Calculated properties

structurally amorphous Ru60Al15O25, amorphized by a melt-quench cycle | PBEsol (remark: its elements have begun to separate, so it may depend on the cell's size; a learned potential made the glass) | typical nearest-neighbor distance r_NN among Al atoms: 2.80 angstrom | typical Al-to-nearest-O distance: 1.78 angstrom | typical Al-to-nearest-Ru distance: 2.92 angstrom | typical nearest-neighbor distance r_NN among O atoms: 2.52 angstrom | typical O-to-nearest-Ru distance: 2.16 angstrom | typical nearest-neighbor distance r_NN among Ru atoms: 2.48 angstrom
Zr4Al3 [P6/mmm], randomly placed Al vacancies, 6.2 per 100 lattice sites, or 14% of the Al sites | PBEsol | typical spacing from one aluminum atom to the closest other aluminum atom: 2.67 angstrom | typical separation of Al from its nearest Zr neighbour: 2.99 angstrom | typical spacing from one zirconium atom to the closest other zirconium atom: 2.78 angstrom
amorphous Ru60Al15C25, melt-quenched | PBEsol (remark: some light atoms bonded to each other; not fully relaxed; a learned potential made the glass) | typical nearest-neighbor distance r_NN among Al atoms: 2.84 angstrom | typical Al-to-nearest-C distance: 2.43 angstrom | typical Al-to-nearest-Ru distance: 2.51 angstrom | typical nearest-neighbor distance r_NN among C atoms: 2.88 angstrom | typical C-to-nearest-Ru distance: 1.98 angstrom | typical nearest-neighbor distance r_NN among Ru atoms: 2.63 angstrom